Compound & Space group & Case & Method & EA [eV] \\
\hline
YP$_3$O$_9$ & P2$_1$/m, No. 11 & (001) surface, top layer YO, then O and 2 O, from the bulk band edges & HSE06 & 0.31 \\
C$_9$H$_{10}$AgNO$_3$ & P2$_1$, No. 4 & (001) surface, top layer H, then H and C, from the bulk band edges & HSE06 & 1.50 \\